{"formula": "wurtzite AlN", "sg": "P63mc", "case": "Si-for-Al substitution neighboring an Al monovacancy (Si_Al–V_Al), charge -1, spin 1/2, about C1 symmetry, nucleus: Si with 4 N at 1.68 to 1.81 Å, part of the defect, 5.02 Å from the atom with the most spin", "xc": "r2SCAN on HSE06 geometries", "local spin population from Voronoi analysis [electrons]": 0.000}
{"formula": "HF on Rh(100)", "xc": "rev-vdW-DF2", "ΔZPE of adsorption [eV]": 0.01, "Bader net charge Q_ads [e]": -0.09, "adsorption-induced work function change at a coverage of one adsorbate per 1.16 nm² [eV]": 0.34, "upper end of the adsorbate's harmonic vibrational spectrum [cm-1]": 3455}
{"formula": "the gas-phase addition MoO2Cl2 + N2H4 → MoO(NH2NH)(OH)Cl2", "xc": "PBE0-D3(BJ)//ωB97X-D3(BJ)", "remark": "not checked against measurements", "Δ_rH(298 K) [kJ/mol]": -48.3}
{"formula": "InGaZnO4", "sg": "P2/m", "case": "W-for-In substitution neighboring a Zn monovacancy (W_In–V_Zn), Ga and Zn ordered in rows, charge 0, spin 1/2, on the In site with 6 O at a mean 2.19 Å, about C1 symmetry, nucleus: In with 6 O at 2.15 to 2.22 Å, 3.32 Å from the atom with the most spin", "xc": "DD-PBE0 on HSE06 geometries", "remark": "sensitive to the k-mesh; rough, as it's sensitive to the k-mesh; the isotropic part lacks core polarization", "A_iso(¹¹⁵In) [MHz]": 192, "¹¹⁵In anisotropic HF coupling A_aniso (A∥ = A_iso + 2A_aniso) [MHz]": 2.74}